Ag2Zr(BO3)2 (C2/m) by r²SCAN => ⟨q_Bader⟩(Ag) 0.71 e, ⟨q_Bader⟩(Zr) 2.77 e, ⟨q_Bader⟩(B) 2.42 e, ⟨q_Bader⟩(O) -1.50 e
Ir₄MgBa₂Si₄ (Cmcm, orthorhombic) by r²SCAN => ⟨q_Bader⟩(Ba) 1.26 e, ⟨q_Bader⟩(Mg) 1.54 e, ⟨q_Bader⟩(Ir) -1.92 e, ⟨q_Bader⟩(Si) 0.91 e
Hf2Mo3Si4 (P21/c) by r²SCAN => ⟨q_Bader⟩(Hf) 1.53 e, ⟨q_Bader⟩(Mo) 0.14 e, ⟨q_Bader⟩(Si) -0.87 e
GaPdYLa (Amm2, orthorhombic) by r²SCAN => ⟨q_Bader⟩(La) 1.28 e, ⟨q_Bader⟩(Y) 1.56 e, ⟨q_Bader⟩(Pd) -1.62 e, ⟨q_Bader⟩(Ga) -1.22 e
IrAl₂O₆ (P4₂/mnm, tetragonal) by r²SCAN => ⟨q_Bader⟩(Al) 2.59 e, ⟨q_Bader⟩(Ir) 2.26 e, ⟨q_Bader⟩(O) -1.24 e
MnZrAs₂O₈ (I-4m2, tetragonal) by r2SCAN+U => ⟨q_Bader⟩(Mn) 1.64 e, ⟨q_Bader⟩(Zr) 2.77 e, ⟨q_Bader⟩(As) 2.84 e, ⟨q_Bader⟩(O) -1.26 e
WSnF₅ (C2/c, monoclinic) by r2SCAN+U => ⟨q_Bader⟩(Sn) 1.66 e, ⟨q_Bader⟩(W) 2.24 e, ⟨q_Bader⟩(F) -0.78 e
YZr3 (Cmcm) by r²SCAN => ⟨q_Bader⟩(Y) 1.01 e, ⟨q_Bader⟩(Zr) -0.34 e